DFT results

r²SCAN gives the (20-3) facet of RuRh16Pt7 in Cm a surface energy per unit area of 2.5 J/m^2.